First-principles data

A neutral Ti vacancy (15-fold site) in Ti5CuSb2 [C2/c] (32-atom cell, from the pure elements) was studied in r2SCAN meta-GGA, where its E$_{form}$ equals 2.12 eV.
Within DFT (PBEsol), MgHgPbSiP$_{4}$ [No. 82] is found to have a transverse elastic wave velocity in the polycrystal of 2.353 km s⁻¹ and a Debye temperature derived from elastic moduli of 273.9 K.
Within r2SCAN+D3(BJ)-ATM, C replacing N (site 5 of 5) in Sc$_{3}$In$_{3}$Ga$_{2}$N$_{8}$ [No. 12] (1 of 24 replaced) is found to have a net magnetic moment of the simulation cell (spin only) of 1 μ_B and a largest local magnetic moment (spin contribution) of 0.516 μ_B.
Within rVV10, a sheet of BaPb$_{2}$C$_{2}$O$_{6}$F$_{2}$ [No. 166] (2L) is found to have an E$_{vac}$ − E$_{VBM}$ of 5.30 eV.
Within DFT (PBEsol), Pd9Te16N2 [P1] (middle pair) is found to have a mean density of states in a window of roughly ±0.4 eV centred on E$_{F}$ of 0.479 states/eV per atom and a pair interaction energy E$_{int}$ (negative values indicate attraction) of -0.257 eV.
FeNiGa2 [P4/mmm] was studied in r2SCAN meta-GGA, where its mean density of states in a window of roughly ±0.4 eV centred on E$_{F}$ equals 0.463 states/eV per atom.
InAgCu6Ni4Sn4 [C2/m] was studied in r2SCAN meta-GGA (remark: doubtful: the cell and its end members may not have kept one structure), where its mixing enthalpy with respect to R$\bar{3}$m AgCu$_{3}$Ni$_{2}$Sn$_{2}$ and R$\bar{3}$m InCu$_{3}$Ni$_{2}$Sn$_{2}$ equals 14.66 meV per atom.
The (10$\bar{1}$1) surface of Cu$_{4}$Al [No. 164] (t$_{film}$ = 9.0 Å) was studied in vdW-DF3-opt1 (remark: doubtful: it includes the strain energy of another functional's geometry), where its surface energy equals 1.51 J/m2.
The (1 1 0) surface of Mg$_{2}$MnGaN$_{4}$ [No. 31] (t$_{film}$ = 8.5 Å) was studied in HSE06 hybrid DFT, where its mean nearest-neighbor separation equals 1.844 angstrom, its slab thickness between the outermost nuclei equals 7.548 angstrom and its minimum nearest-neighbour distance equals 1.669 angstrom.
The (11$\bar{2}$0) surface of Ti$_{4}$GaGeN$_{2}$ [No. 187] (t$_{film}$ = 7.5 Å) was studied in HSE06 hybrid DFT, where its calculated electronic band gap equals 0.00 eV.
Fe replacing Pt (next to 12 Pt) in MgPt$_{7}$ [No. 225] (14.3% Fe substitution) was studied in PBEsol+DMFT, where its largest local d moment surviving at long times in the paramagnet equals 2.841 μ_B and its maximum instantaneous local moment of a d shell equals 3.002 μ_B.
Within r2SCAN meta-GGA, a neutral native Sb interstitial in B$_{6}$P$_{2}$AsSb$_{3}$ [No. 156] (supercell of 48 atoms) is found to have a maximum change in position of a host atom of 1.053 angstrom.
The (100) surface of LaCoPO [P4/nmm] (3.9 Å film) was studied in DFT-LDA, where its WF equals 4.21 eV.
A neutral Sr interstitial in Ba3Sr2Ca [Cmmm] (24-atom cell, from the pure elements) was studied in HSE06 hybrid DFT (remark: doubtful: it includes the strain energy of another functional's geometry), where its E$_{form}$ equals 1.22 eV.
Within r2SCAN meta-GGA, a neutral Al vacancy (next to 4 As) in Al$_{4}$NAs$_{3}$ [No. 5] (48-site supercell, all Δμ = 0 relative to the elemental phases) (remark: doubtful: it includes the strain energy of another functional's geometry) is found to have an E$_{form}$ of 2.97 eV.
Pb replacing Si in Fe$_{2}$Si [No. 164] (1 of 12 replaced) was studied in DFT (PBEsol), where its mean density of states in a window of roughly ±0.4 eV centred on E$_{F}$ equals 0.739 states/eV per atom, its DOS spin polarization near E$_{F}$ equals 19.03 %, its net magnetic moment of the simulation cell (spin only) equals 24.47 μ_B and its largest local magnetic moment (spin contribution) equals 2.549 μ_B.
Within vdW-DF, SrCaYAgSe4 [P2/m] is found to have a hole eff. mass (directional harmonic avg.) of 0.613 m_0.
Ag replacing Ti in FeB-type TiSi (1 of 16 replaced) was studied in TM, where its mean density of states in a window of roughly ±0.4 eV centred on E$_{F}$ equals 0.459 states/eV per atom.
Within WC, Mg$_{8}$Pt$_{2}$Ni [No. 12] (remark: doubtful: it includes the strain energy of another functional's geometry) is found to have a formation enthalpy of -0.39 eV/atom.
Ge substituting for Si in WSi [P4/nmm] (1 in 16) was studied in DFT (PBEsol), where its substitution energy E$_{sub}$ equals 0.77 eV.
A neutral Au vacancy (site 3 of 7) in Pd$_{3}$Au$_{13}$ [No. 38] (32-atom supercell, Pd-rich conditions) was studied in r2SCAN+D3(BJ)-ATM, where its E$_{form}$ equals 0.83 eV.
A (0001) film of Fe$_{2}$Co$_{3}$ (around 10 Å thick, {111} surface in the parent cubic setting, substitutional Mn on the outermost Fe sites) was studied in DFT-LDA, where its net spin moment equals 0.31 μ_B/atom.
Within HISS+SOC, the (001) surface of BiAlO3 [Pcca] (14.7 Å film) is found to have a conduction band minimum below the vacuum level of 3.62 eV.
Within vdW-DF-cx, the (11-20) surface of LaSF [P-6m2] (16.4 Å film) (remark: doubtful: it includes the strain energy of another functional's geometry) is found to have a surface energy of 1.05 J/m2.